1. orthorhombic MnLaSrO$_4$ (No. 63): r2SCAN+U EFG V$_{zz}$ (Sr) -4.79 ×10²¹ V/m², Sr quadrupolar asymmetry parameter η$_Q$ 0.25, absolute value of the nuclear quadrupole coupling constant of strontium 35.3 MHz, Sr NQR frequency ν$_{NQR}$ (highest line) 5.86 MHz, EFG V$_{zz}$ (La) -13.8 ×10²¹ V/m², La quadrupolar asymmetry parameter η$_Q$ 0.23
2. W2Rh (I4/mmm): r²SCAN ε$_1$ at 633 nm -0.48, absorptive part ε$_2$ of the complex permittivity for 633 nm light 34